First-principles data

cubic molybdenum (#229), brittle cleavage along a (100) sheet of Se solutes occupying Mo lattice sites, Se coverage 2.52 atoms nm⁻² or 1 per 4 primitive 1×1 cells, no net cell charge, cleavage through a 1.58 Å interlayer gap by RPBE on rescaled r²SCAN geometries (remark: the same calculation in r2SCAN missed its lab check; may be of another magnetic state) -> change in relaxed work of separation per Se atom (bulk-to-surface segregation energy, negative if embrittling) -2.92 eV, relative shift of the relaxed separation work from the pure-crystal value -19.5 %